Calculated properties

cubic yttrium oxide (#206), calcium-for-yttrium substitution, charge 0, spin 1/2, on the Y site with 6 O at a mean 2.28 Å, about C1 symmetry, nucleus: Y with 6 O at 2.17 to 2.53 Å, 2.53 Å from the atom with the most spin / PBEsol on HSE06 geometries (remark: a lower, rearranged state exists; the isotropic part lacks core polarization) / A_iso(⁸⁹Y): 6.11 MHz / anisotropic ⁸⁹Y hyperfine parameter b (A∥ = a + 2b): -1.31 MHz